Calculated properties

We ran r²SCAN linear response on AgPdF3 (space group R-3c) and found that its width of the magnon spectrum calculated by linear response is 206 meV, its Curie-Weiss temperature from linear response is -618 K and its linear-response magnon speed is 77.0 km s⁻¹.
We ran r²SCAN linear response on KYCo2O5 (space group P4/mmm) and found that its width of the magnon spectrum calculated by linear response is 248 meV, its Curie-Weiss temperature from linear response is -1739 K and its linear-response magnon speed is 79.8 km s⁻¹.
When perovskite NdCrO3 is calculated with r²SCAN linear response, the width of the magnon spectrum calculated by linear response is 44 meV, the Curie-Weiss temperature from linear response is -260 K and the linear-response magnon speed is 15.0 km s⁻¹. Experimentally, it has a Curie-Weiss temperature of -292 K (magnetic susceptibility).
When Rb3Pd2PtF9 (space group P-3m1) is calculated with r²SCAN linear response, the width of the magnon spectrum calculated by linear response is 426 meV, the Curie-Weiss temperature from linear response is -1017 K and the linear-response magnon speed is 150.0 km s⁻¹.
We ran r²SCAN linear response on CsCoO2 (space group I-42d) and found that its width of the magnon spectrum calculated by linear response is 142 meV, its Curie-Weiss temperature from linear response is -771 K, its linear-response magnon speed is 50.0 km s⁻¹ and its mean-field Néel temperature T_N from linear-response theory is 929 K.
We ran r²SCAN linear response on CrPS4 (space group C2/m) and found that its width of the magnon spectrum calculated by linear response is 43 meV, its Curie-Weiss temperature from linear response is 114 K and its linear-response magnon speed is 1.4 km s⁻¹.
We ran r²SCAN linear response on RbKPd2F6 (space group Pmma) and found that its width of the magnon spectrum calculated by linear response is 368 meV, its Curie-Weiss temperature from linear response is -1004 K and its linear-response magnon speed is 139.3 km s⁻¹.
We ran r²SCAN linear response on K2CoPdF6 (space group P4/mbm) and found that its width of the magnon spectrum calculated by linear response is 249 meV, its Curie-Weiss temperature from linear response is -413 K, its linear-response magnon speed is 35.4 km s⁻¹ and its mean-field Néel temperature T_N from linear-response theory is 664 K.